DFT results

- Mo3InTe3 (space group P63/m): PET-OMAD-S (machine-learned potential) E_f -0.21 eV atom⁻¹
- Nb6BC3 (space group Amm2, No. 38): r2SCAN E_f -0.37 eV atom⁻¹
- LuAl3O6 (space group Cm): MACE-MPA-0+D3(BJ) (machine-learned potential) E_f -3.33 eV atom⁻¹
- ordered Sn0.5Ge0.5 (space group R-3m, No. 166): r2SCAN (remark: doubtful: it includes the strain energy of another functional's geometry) E_f 0.03 eV atom⁻¹
- Ni3Cu3Al2 (space group R-3m): PBE E_f -0.29 eV atom⁻¹
- Ti3SnO8 (space group C222): PBE E_f -2.66 eV atom⁻¹
- Co9WTa2 (space group R3m, No. 160): r2SCAN (remark: doubtful: it includes the strain energy of another functional's geometry) E_f -0.01 eV atom⁻¹
- MoW2S3Se3 (space group Cm, No. 8): PBE+D3(BJ) E_f -0.79 eV atom⁻¹